DFT results

Calculations on wurtzite AlN with La on 8.33% of the cation sites, with the dopants filling whole columns along c (stress-free, Al44La4N48 cell) with HSE06 hybrid DFT (remark: the same calculation in r2SCAN+rVV10 missed its lab check) yield an electromechanical coupling kt² of 3.1 %.

With DFT (PBEsol), we obtain for wz-AlN:Li,V with 4.17% Li and 4.17% V as percentages of all cation sites (fully relaxed Al₄₄Li₂V₂N₄₈ supercell, one special quasi-random structure) (remark: the same calculation in r2SCAN+rVV10 missed its lab check) an electromechanical coupling kt² of 8.6 %.

With DFT (PBEsol), we obtain for wurtzite ZnO with Ca on 8.33% of the cation sites (stress-free, one quasi-random Zn44Ca4O48 cell) (remark: not checked against measurements) an electromechanical coupling kt² of 9.9 %.

With r2SCAN+rVV10, we obtain for B4-type ZnO with 50% of its cation sites occupied by Mg, columnar dopant ordering along the c axis (unstrained Zn₂₄Mg₂₄O₄₈ supercell) (remark: not checked against measurements) an electromechanical coupling kt² of 15.4 %.

Calculations on wz-Al₀.₇₅Sc₀.₂₅N with Si and compensating vacancies on 6.25% and 2.08% of the cation lattice sites, respectively ((0001) film, biaxial strain ε = -1%, one quasi-random cation arrangement in an Al₃₂Sc₁₂Si₃N₄₈ cell) with DFT-LDA (remark: the same calculation in r2SCAN+rVV10 missed its lab check) yield an electromechanical coupling kt² of 14.7 %.

Calculations on wurtzite BeO doped with 16.7% Mg on the cation sites (fully relaxed Be₄₀Mg₈O₄₈ supercell, one special quasi-random structure) with DFT-LDA (remark: not checked against measurements) yield an electromechanical coupling kt² of 4.7 %.

Calculations on wurtzite AlN doped with 8.33% Lu on the cation sites ((0001) film, biaxial strain ε = +2%, one quasi-random cation arrangement in an Al₄₄Lu₄N₄₈ cell) with DFT-LDA (remark: the same calculation in r2SCAN+rVV10 missed its lab check) yield an electromechanical coupling kt² of 17.7 %.

With r2SCAN+rVV10, we obtain for wurtzite AlN with Be on 8.33% of the cation sites and Sn on 8.33% of the cation sites (stress-free, one quasi-random Al40Be4Sn4N48 cell) (remark: this method missed its lab check) an electromechanical coupling kt² of 7.3 %.

With DFT-LDA, we obtain for wurtzite ZnO doped with 33.3% Mg on the cation sites ((0001) film, biaxial strain ε = +1%, one quasi-random cation arrangement in a Zn₃₂Mg₁₆O₄₈ cell) (remark: not checked against measurements) an electromechanical coupling kt² of 15.9 %.

With DFT-LDA, we obtain for wz-AlN:Ca,Hf with 8.33% Ca and 8.33% Hf as percentages of all cation sites ((0001) film, biaxial strain ε = +2%, one quasi-random cation arrangement in an Al₄₀Ca₄Hf₄N₄₈ cell) (remark: the same calculation in r2SCAN+rVV10 missed its lab check) an electromechanical coupling kt² of 20.2 %.

With DFT (PBEsol), we obtain for hexagonal wurtzite Al₀.₆₇Sc₀.₃₃N with a cation-site Be fraction of 8.33% and an anion-site O fraction of 8.33% (fully relaxed Al₂₈Sc₁₆Be₄N₄₄O₄ supercell, one special quasi-random structure) (remark: the same calculation in r2SCAN+rVV10 missed its lab check; functionals disagree widely) an electromechanical coupling kt² of 24.7 %.

With DFT (PBEsol), we obtain for wurtzite Al₀.₇₅Sc₀.₂₅N doped with 8.33% Ga on the cation sites (fully relaxed Al₃₂Sc₁₂Ga₄N₄₈ supercell, one special quasi-random structure) (remark: the same calculation in r2SCAN+rVV10 missed its lab check) an electromechanical coupling kt² of 15.7 %.

With r2SCAN+rVV10, we obtain for wz-GaN:Ca,Ti with 8.33% Ca and 8.33% Ti as percentages of all cation sites ((0001) film, biaxial strain ε = -2%, one quasi-random cation arrangement in a Ga₄₀Ca₄Ti₄N₄₈ cell) (remark: not checked against measurements) an electromechanical coupling kt² of 1.8 %.

With r2SCAN+rVV10, we obtain for wurtzite AlN doped with 8.33% Yb on the cation sites (fully relaxed Al₄₄Yb₄N₄₈ supercell, one special quasi-random structure) (remark: this method missed its lab check) an electromechanical coupling kt² of 9.2 %.

Calculations on hexagonal wurtzite GaN having Mg on 18.8% of its cation sites and compensating vacancies on 6.25% of its N sites (fully relaxed Ga₃₉Mg₉N₄₅ supercell, one special quasi-random structure) with r2SCAN meta-GGA (remark: not checked against measurements) yield an electromechanical coupling kt² of 2.8 %.

Calculations on wz-AlN with Hf and compensating vacancies on 6.25% and 2.08% of the cation lattice sites, respectively (fully relaxed Al₄₄Hf₃N₄₈ supercell, one special quasi-random structure) with DFT-LDA (remark: the same calculation in r2SCAN+rVV10 missed its lab check) yield an electromechanical coupling kt² of 10.8 %.